| Formula | System | Method | Remark | Result |
|---|---|---|---|---|
| bare GaN(10-10) | reacted MeOH (split into CH3O (on Ga) and H (on N)), coverage 1.01 per nm² | r²SCAN on r²SCAN+rVV10 geometries | other products may be lower | vacuum-level shift upon adsorption (vs. the adsorbate-free surface) 0.15 eV |
| gaseous WO2H2⁺ | doublet, cation of: dihydridodioxotungsten | ωB97X-D3(BJ) | - | θ_O-W-O 104 degrees |